First-principles data

| Compound | Symmetry | System | Functional | Remark | Result |
|---|---|---|---|---|---|
| CuY$_3$SiSe$_7$ | P6$_3$, no. 173 | - | HSE06 | - | theoretical bandgap 2.38 eV |
| roemerite (Fe$_3$(SO$_4$)$_4$·14H$_2$O) | - | - | r²SCAN+rVV10 | - | B$_0$ 35 GPa |
| AlZr$_3$O | Pm$\bar{3}$m, no. 221 | - | r²SCAN+rVV10 | - | mass per unit volume 6.06 g/cm3; energy relative to competing phases 157 meV atom⁻¹; E$_{coh}$ 6.20 eV atom⁻¹; total DOS at the Fermi energy 1.01 per eV per atom |
| CrBiCa$_2$O$_6$ | Cmc2$_1$, no. 36 | bands: r2scan | r2SCAN | - | energy width W of the d bands nearest the Fermi level 0.21 eV; magnitude of the largest tight-binding hopping matrix element of the frontier d bands 0.026 eV; frontier d-level spread 0.06 eV |
| InLa$_5$Se$_4$ | I4/m, no. 87 | - | PBEsol | - | magnetic moment 0.00 μB per atom |
| Cu$_2$BaO$_2$ | I4$_1$/amd, no. 141 | - | r2SCAN | - | mass per unit volume 5.97 g/cm3; energy relative to competing phases -4 meV atom⁻¹; E$_{coh}$ 4.58 eV atom⁻¹ |
| PdBaSi (1 1 0) | P2$_1$3, no. 198 | - | r2SCAN | on (110), with the saddle 0.65 eV below the gas | activation barrier E$_a$ for dissociative adsorption of H$_2$S(g) calculated with the r2SCAN functional 0.00 eV |
| Fe$_2$RbP$_2$ | I4/mmm, no. 139 | - | revTPSS | - | mean atomic volume 18.4 Å³/atom |
| Au$_5$Pd$_7$ | P4/mmm, no. 123 | without spin polarization | r2SCAN | - | mean atomic volume 16.0 Å³/atom |
| Al$_2$CO | R$\bar{3}$m, no. 166 | - | r2SCAN | - | mean atomic volume 9.9 Å³/atom |
| Ta4C3 | R3m | - | r²SCAN+rVV10 | - | mass per unit volume 14.75 g/cm3; energy relative to competing phases 59 meV atom⁻¹; E$_{coh}$ 8.75 eV atom⁻¹; total DOS at the Fermi energy 0.19 per eV per atom |
| FeTbSi | P4/nmm, no. 129 | - | r2SCAN | - | mass per unit volume 7.37 g/cm3; energy relative to competing phases 53 meV atom⁻¹; total DOS at the Fermi energy 0.77 per eV per atom |
| Mo$_{16}$Zr$_7$SiO$_{64}$ | C2/m, no. 12 | - | rev-vdW-DF2 | - | mass per unit volume 3.81 g/cm3; energy relative to competing phases 30 meV atom⁻¹ |
| PdNi$_2$Se$_2$ | I4/mmm, no. 139 | - | r2SCAN | - | mass per unit volume 8.10 g/cm3; energy relative to competing phases 19 meV atom⁻¹; E$_{coh}$ 3.98 eV atom⁻¹; total DOS at the Fermi energy 0.57 per eV per atom |
| Bi$_3$Ba | Pm$\bar{3}$m, no. 221 | - | r2SCAN | - | shear modulus G 17 GPa; tensile modulus 44 GPa |
| VCdCuO$_4$ | Cmcm, no. 63 | - | r2SCAN | - | mass per unit volume 5.53 g/cm3; energy relative to competing phases 27 meV atom⁻¹; E$_{coh}$ 4.79 eV atom⁻¹ |
| Sc$_2$GeSe$_4$ | Fd$\bar{3}$m, no. 227 | - | r²SCANh | - | mean atomic volume 25.8 Å³/atom |
| TlAg7Ga8O16 | P1 | - | r²SCANh | - | magnetic moment 0.00 μB per atom |
| SnPbTeSe | R3m, no. 160 | - | HSE06+D3 | - | theoretical minimum direct band gap 0.34 eV; theoretical band gap including spin-orbit coupling 0.12 eV; mass per unit volume 7.61 g/cm3; energy relative to competing phases 29 meV atom⁻¹ |
| ZnCd$_2$MgSe$_4$ | I$\bar{4}$, no. 82 | Na on the Zn site | the study of a defect (r²SCAN+rVV10, against HSE06's band edges, with one trapped carrier's self-interaction removed) | - | E$_{form}$ (mid-gap Fermi level, growth conditions favoring the defect) 0.79 eV; mid-gap defect formation energy minimised over sites and allowed chemical potentials 0.79 eV |
| GaMg$_2$AgSe$_4$ | I$\bar{4}$2m, no. 121 | - | HSE06 | - | magnetic moment 0.00 μB per atom |
| ordered EuIn$_{1.5}$Al$_{0.5}$ | P3m1, no. 156 | - | r2SCAN | - | B$_0$ 46 GPa |
| Bi$_3$SbTe$_6$ | R3m, no. 160 | - | HSE06 | - | magnetic moment 0.00 μB per atom |
| CuAsSe (0 1 0) | Pnma, no. 62 | - | r2SCAN | - | electron work function 5.19 eV |
| NiZr$_2$Sc | Cmcm, no. 63 | - | the RPA on formation and cohesion (on r²SCAN's orbitals) | - | cohesive energy E$_{coh}$ from ACFDT-RPA 5.23 eV atom⁻¹ |
| CuAu-ordered In$_{0.5}$Al$_{0.5}$As | - | - | r2SCAN | - | magnetic moment 0.00 μB per atom |
| SnAu$_6$Pd$_{12}$ (21$\bar{3}$1) | R$\bar{3}$, no. 148 | - | r2SCAN | - | surface formation energy 1.42 J/m² |
| NiCo$_4$Zr$_5$ (1 0 0) | C2/m, no. 12 | - | r2SCAN | - | electron work function 3.72 eV |
| LaRh3Ga2 | P6/mmm | neutral La vacancy, La-rich | r2SCAN | - | energy of formation 4.30 eV |
| In$_2$LaSe$_4$ | R$\bar{3}$m, no. 166 | - | rev-vdW-DF2 | - | mean atomic volume 32.2 Å³/atom |
| Cu2InBSe4 | I-4 | - | r²SCAN+rVV10 | - | mass per unit volume 5.81 g/cm3; energy relative to competing phases 44 meV atom⁻¹; E$_{coh}$ 3.84 eV atom⁻¹ |
| SnCd$_8$Mg$_7$Se$_8$S$_8$ | Cm, no. 8 | - | HSEsol | - | magnetic moment 0.00 μB per atom |